Computed values

| Crystal | Symmetry | Theory | Result |
|---|---|---|---|
| Al₄InAg₃Ba₂ | P4̄m2, no. 115 | r2SCAN | mean Bader basin volume (Ba) 26.9 Å³; mean Bader basin volume (Ag) 29.5 Å³; mean Bader basin volume (In) 28.9 Å³; mean Bader basin volume (Al) 17.9 Å³ |
| Ba2Ni5Si4 | C2/m | r2SCAN | mean Bader basin volume (Ba) 27.2 Å³; mean Bader basin volume (Ni) 14.8 Å³; mean Bader basin volume (Si) 18.1 Å³ |
| Ga₃Cu₂Pd | Pmc2₁, no. 26 | r2SCAN | mean Bader basin volume (Pd) 17.4 Å³; mean Bader basin volume (Cu) 13.0 Å³; mean Bader basin volume (Ga) 13.9 Å³ |
| MgVP2O7 | P-1 | r2SCAN+U | mean Bader basin volume (Mg) 4.9 Å³; mean Bader basin volume (V) 11.1 Å³; mean Bader basin volume (P) 2.6 Å³; mean Bader basin volume (O) 14.1 Å³ |
| PuCsH₂Cl₈ | P1̄, no. 2 | r2SCAN+rVV10 | mean Bader basin volume (Cs) 37.0 Å³; mean Bader basin volume (Pu) 16.5 Å³; mean Bader basin volume (H) 4.0 Å³; mean Bader basin volume (Cl) 31.6 Å³ |
| RhCoTi₂ | P4/mmm, no. 123 | r2SCAN | mean Bader basin volume (Ti) 9.8 Å³; mean Bader basin volume (Co) 16.3 Å³; mean Bader basin volume (Rh) 20.8 Å³ |
| GaPd₁₂Sc₃ | P4/mmm, no. 123 | r2SCAN | mean Bader basin volume (Sc) 9.9 Å³; mean Bader basin volume (Pd) 17.1 Å³; mean Bader basin volume (Ga) 12.1 Å³ |
| KMgVO4 | R-3 | r2SCAN | mean Bader basin volume (K) 20.3 Å³; mean Bader basin volume (Mg) 4.6 Å³; mean Bader basin volume (V) 7.4 Å³; mean Bader basin volume (O) 16.4 Å³ |
| Ir₄BaGe₆ | Fmm2, no. 42 | r2SCAN | mean Bader basin volume (Ba) 22.1 Å³; mean Bader basin volume (Ir) 20.5 Å³; mean Bader basin volume (Ge) 16.9 Å³ |
| Cr₂BaK₂O₈ | R3̄m, no. 166 | r2SCAN | mean Bader basin volume (K) 18.2 Å³; mean Bader basin volume (Ba) 23.7 Å³; mean Bader basin volume (Cr) 7.0 Å³; mean Bader basin volume (O) 16.0 Å³ |
| Fe₂LiRbCl₈ | C2/m, no. 12 | r2SCAN+U+rVV10 | mean Bader basin volume (Rb) 29.0 Å³; mean Bader basin volume (Li) 3.7 Å³; mean Bader basin volume (Fe) 11.2 Å³; mean Bader basin volume (Cl) 32.5 Å³ |
| Mn₂FeP₃O₁₂ | C2/c, no. 15 | r2SCAN+U | mean Bader basin volume (Mn) 7.8 Å³; mean Bader basin volume (Fe) 8.8 Å³; mean Bader basin volume (P) 2.8 Å³; mean Bader basin volume (O) 14.9 Å³ |
| Co₂Rb₄S₅ | P1̄, no. 2 | r2SCAN+rVV10 | mean Bader basin volume (Rb) 27.8 Å³; mean Bader basin volume (Co) 12.0 Å³; mean Bader basin volume (S) 33.3 Å³ |
| ZnNbZr₆ | Fmmm, no. 69 | r2SCAN | mean Bader basin volume (Zr) 20.5 Å³; mean Bader basin volume (Nb) 26.1 Å³; mean Bader basin volume (Zn) 21.2 Å³ |
| Ag₆Ca₈Sr | R3̄, no. 148 | r2SCAN | mean Bader basin volume (Sr) 22.9 Å³; mean Bader basin volume (Ca) 18.4 Å³; mean Bader basin volume (Ag) 47.7 Å³ |
| AlTa₂Hf₂C₃ | P6₃/mmc, no. 194 | r2SCAN | mean Bader basin volume (Hf) 10.8 Å³; mean Bader basin volume (Ta) 15.5 Å³; mean Bader basin volume (Al) 17.2 Å³; mean Bader basin volume (C) 12.6 Å³ |